Simulation summary

1. titanium substituting for Si at the Σ5 (310)[001] symmetric tilt grain boundary in fluorite CoSi2, boundary loaded with 1.12 solute atoms per nm²: PBEsol (remark: not checked against measurements; a lower structure may exist) segregation energy from the same sort of site in bulk CoSi2 (negative if bound) (most stable site) -1.19 eV